- amorphous MoO3 with 4.1 OH per nm² (a model of molybdenum's native oxide), reaction Hf(NMe2)4 → Hf(NMe2)3* + NMe2* (Hf(NMe2)4 = tetrakis(dimethylamido)hafnium), 1.46 nm² cell, gas at 10 Pa: transition-state theory on r²SCAN+rVV10 (remark: this method missed its lab check on sticking probabilities; an electron probably moves on adsorption; from a constrained structure, not a true saddle; one patch of a glass that a learned potential made; with estimated vibrations) base-10 logarithm of the Arrhenius A factor for reaction from the adsorbed precursor state in s⁻¹ at 250 °C 13.1, log10 of the forward rate constant from the adsorbed state (s⁻¹) at 250 °C 3.6
- bare TiN(100), reaction [C5H9O2]* + Ru(EtCp)2 → EtCp* + [C5H9O2]Ru(EtCp)* (Ru(EtCp)2 = bis(ethylcyclopentadienyl)ruthenium) at a full inhibitor layer of pivalic acid (bound by tBuCOOH → C5H9O2* + ½ H2; 3.9 per nm²), 1.78 nm² cell, gas at 10 Pa: transition-state theory on r²SCAN+rVV10 (remark: not checked against measurements; from a constrained structure, not a true saddle; its electronic state is in doubt; the reference layer relaxed to a lower form; with estimated vibrations) base-10 logarithm of the Arrhenius A factor for reaction from the adsorbed precursor state in s⁻¹ at 250 °C 13.5, log10 of the forward rate constant from the adsorbed state (s⁻¹) at 250 °C -83.8
- amorphous SiO2 with 4.1×10¹⁴ OH/cm², reaction O-H* + MoOCl4 → O-MoOCl3* + HCl at a full inhibitor layer of trimethoxy(propyl)silane (bound by Si(nPr)(OMe)3 + H* → SiC5H13O2* + CH4O; 2.8 per nm²), cell footprint 1.45 nm², gas pressure set to 10 Pa: transition-state theory on r²SCAN+rVV10 (remark: not checked against measurements; one patch of a glass that a learned potential made; the slab has a lower form; with estimated vibrations) base-10 logarithm of the Arrhenius A factor for reaction from the adsorbed precursor state in s⁻¹ at 400 °C 11.7, log10 of the forward rate constant from the adsorbed state (s⁻¹) at 400 °C -9.4
- amorphous Al2O3 with 7.2×10¹⁴ OH/cm², reaction Mo(C6H6)2 → Mo(C6H6)* + C6H6 at a full inhibitor layer of aniline (bound by aniline + OH* → C6H6N* + H2O; 4.5 per nm²), less one molecule per cell,, cell footprint 1.11 nm², gas pressure set to 10 Pa: transition-state theory on r²SCAN+rVV10 (remark: not checked against measurements; from a constrained structure, not a true saddle; one patch of a glass that a learned potential made; the constraint may raise the top; the slab has a lower form; with estimated vibrations) base-10 logarithm of the Arrhenius A factor for reaction from the adsorbed precursor state in s⁻¹ at 250 °C 13.5, log10 of the forward rate constant from the adsorbed state (s⁻¹) at 250 °C -34.1
- bare Ru(0001), reaction HfCp(NMe2)3 → Hf(C5H5)(NMe2)2* + NMe2* (HfCp(NMe2)3 = (cyclopentadienyl)tris(dimethylamido)hafnium) at a full inhibitor layer of diethyl sulfide (bound by Et2S → C2H5S* + C2H5*; 2.5 per nm²), 1.57 nm² cell, gas at 10 Pa: transition-state theory on r²SCAN+rVV10 (remark: not checked against measurements; from a constrained structure, not a true saddle; the inhibitors move aside, over an unknown barrier; with estimated vibrations) base-10 logarithm of the Arrhenius A factor for reaction from the adsorbed precursor state in s⁻¹ at 250 °C 8.4, log10 of the forward rate constant from the adsorbed state (s⁻¹) at 250 °C -14.1
- amorphous HfO2 with 6.7 OH per nm², reaction HfCl4 → HfCl3* + Cl* at a full inhibitor layer of butanethiol (bound by BuSH + OH* → C4H9S* + H2O; 3.3 per nm²), 1.19 nm² cell, gas at 10 Pa: transition-state theory on r²SCAN+rVV10 (remark: not checked against measurements; an unconfirmed saddle; one patch of a glass that a learned potential made; with estimated vibrations) base-10 logarithm of the Arrhenius A factor for reaction from the adsorbed precursor state in s⁻¹ at 250 °C 12.7, log10 of the forward rate constant from the adsorbed state (s⁻¹) at 250 °C 5.7
- bare Cu(111), reaction HfCp(NMe2)3 → C11H22HfN3* + H* (by C-H scission; HfCp(NMe2)3 = (cyclopentadienyl)tris(dimethylamido)hafnium) at a full inhibitor layer of hexanethiol (bound by HexSH → C6H13S* + ½ H2; 6.1 per nm²), 1.48 nm² cell, gas at 10 Pa: transition-state theory on r²SCAN+rVV10 (remark: not checked against measurements; a surface atom is drawn up, over an unknown barrier; from a constrained structure, not a true saddle; its electronic state is in doubt; with estimated vibrations) base-10 logarithm of the Arrhenius A factor for reaction from the adsorbed precursor state in s⁻¹ at 250 °C 12.7, log10 of the forward rate constant from the adsorbed state (s⁻¹) at 250 °C -35.3
- bare W(110), reaction [C5H14NSi]* + SiH(NMe2)3 → NMe2* + [C5H14NSi]SiH(NMe2)2* (SiH(NMe2)3 = tris(dimethylamino)silane) at a full inhibitor layer of (dimethylamino)trimethylsilane (bound by SiMe3(NMe2) → SiC5H14N* + ½ H2; 2.0 per nm²), 1.48 nm² cell, gas at 10 Pa: transition-state theory on r²SCAN+rVV10 (remark: not checked against measurements; from a constrained structure, not a true saddle; with estimated vibrations) base-10 logarithm of the Arrhenius A factor for reaction from the adsorbed precursor state in s⁻¹ at 250 °C 10.3, log10 of the forward rate constant from the adsorbed state (s⁻¹) at 250 °C -29.4